TiPd3 in I4/mmm, (100)-oriented surface, 5.8 Å thick film by HSEsol → near-Fermi-level density of states (DOS, window half-width ≈ 0.2 eV) 0.618 states/eV per atom
SrHN in I4mm, (100) surface, 9.4 Å film by optB88-vdW → ionization potential 1.96 eV
Hf2FePtSb2 in I-42d, (110)-oriented surface, 6.6 Å thick film by PBEsol+SOC → max. atomic spin moment ms 1.082 Bohr magnetons, maximum absolute m_orb over all atomic sites 0.040 Bohr magnetons
Y2VO5 in C2/c, Ta substitutional on Y (6-fold site), site fraction 1/8 by HISS (remark: doubtful) → theoretical largest spacing between adjacent energy levels near the Fermi level 3.296 eV